Simulation summary

[r²SCAN+rVV10] Cu (111), bare, reaction [CHO2]* + HfCp(NMe2)3 → NMe2* + [CHO2]Hf(C5H5)(NMe2)2* (HfCp(NMe2)3 = (cyclopentadienyl)tris(dimethylamido)hafnium) at a full inhibitor layer of HCOOH (bound by HCOOH → CHO2* + ½ H2; 6.7 per nm²), in-plane cell area 1.48 nm² (remark: a surface atom is drawn up, over an unknown barrier; an unconfirmed saddle): length of the reacting Hf–O bond in the transition-state structure = 2.09 angstrom, length of the reacting Hf–N bond in the transition-state structure = 3.21 angstrom, length of the reacting N–Cu bond in the transition-state structure = 1.93 angstrom, length of the reacting O–Cu bond in the transition-state structure = 2.63 angstrom
[r²SCAN+rVV10] W (110), bare, reaction [C3H9O3Si]* + HfCp(NMe2)3 → NMe2* + [C3H9O3Si]Hf(C5H5)(NMe2)2* (HfCp(NMe2)3 = (cyclopentadienyl)tris(dimethylamido)hafnium) at a full inhibitor layer of trimethoxy(phenyl)silane (bound by SiPh(OMe)3 → SiC9H13O3* + ½ H2; 1.3 per nm²), in-plane cell area 1.48 nm²: length of the reacting Hf–O bond in the transition-state structure = 2.30 angstrom, length of the reacting Hf–N bond in the transition-state structure = 2.44 angstrom, length of the reacting N–W bond in the transition-state structure = 2.81 angstrom
[r²SCAN+rVV10] amorphous SiO₂ with 4.1 OH/nm², reaction [CHO2]* + Hf(NMe2)4 → NMe2* + [CHO2]Hf(NMe2)3 (Hf(NMe2)4 = tetrakis(dimethylamido)hafnium) at a full inhibitor layer of HCOOH (bound by HCOOH + OH* → CHO2* + H2O; 4.1 per nm²), less one molecule per cell,, in-plane cell area 1.45 nm² (remark: one patch of a glass that a learned potential made; the slab has a lower form): length of the reacting Hf–O bond in the transition-state structure = 2.66 angstrom, length of the reacting N–Si bond in the transition-state structure = 2.72 angstrom, length of the reacting Hf–N bond in the transition-state structure = 2.23 angstrom, length of the reacting O–Si bond in the transition-state structure = 1.67 angstrom
[r²SCAN+rVV10] amorphous Si₃N₄ with surface densities of 4.3 NH₂ and 4.3 NH per nm², reaction [C2H3O2]* + Hf(MeCp)2Me2 → Me* + [C2H3O2]Hf(MeCp)2Me (Hf(MeCp)2Me2 = dimethylbis(methylcyclopentadienyl)hafnium) at a full inhibitor layer of acetic acid (bound by AcOH + NH2* → C2H3O2* + NH3; 4.3 per nm²), in-plane cell area 1.16 nm² (remark: an unconfirmed saddle; one patch of a glass that a learned potential made; the slab has a lower form): length of the reacting Hf–O bond in the transition-state structure = 2.63 angstrom, length of the reacting C–Si bond in the transition-state structure = 1.91 angstrom, length of the reacting Hf–C bond in the transition-state structure = 2.64 angstrom, length of the reacting O–Si bond in the transition-state structure = 1.90 angstrom